compound & case & theory & remark & E$_{B}$(F 1s) − E$_{B}$(F 1s, F bonded to C in CF$_{2}$ gas) [eV] & final-state contribution to the F 1s core-level shift relative to F bonded to C in gas-phase CF$_{2}$ [eV] \\
\hline
hydroxylated monoclinic ZrO$_{2}$ ($\bar{1}$11) facet with 4.5 μ-OH groups per nm² & F atom (in CF; bonded to C) of reacted CF2 (split into CHFO (with OH from the slab, on Zr) and F (on Zr)), at a coverage of 0.75/nm² & r²SCAN ΔSCF on r²SCAN+rVV10 geometries & not checked against measurements; other products may be lower; less sure, as electrons probably drifted into a level that the hole pulls down & -2.07 & -2.08 \\